DFT results

A tellurium–vacancy defect pair ($\mathrm{Te_{As}}$–$\mathrm{Va_{Ga}}$) in zinc-blende GaAs (#216) (charge -1, spin 1/2, about Cs symmetry, nucleus: As with 4 Ga at 2.45 to 2.48 Å, 4.06 Å from the atom with the most spin, mean of 2 alike) was studied in HSE (remark: sensitive to the k-mesh; the isotropic part lacks core polarization; in a test radical the isotropic part was over 25% off the all-electron value), where its isotropic ⁷⁵As hyperfine coupling a equals 20.7 MHz and its axial ⁷⁵As hyperfine coupling b (A∥ = a + 2b) equals 19.0 MHz.